## L12 Al$_3$Sc, $\mathrm{Fe_{Al}}$ center
r2SCAN results
remark: not checked against measurements
strain sensitivity of the defect formation energy under [100] uniaxial tensile stress, signed maximum over orientations: 16 meV/%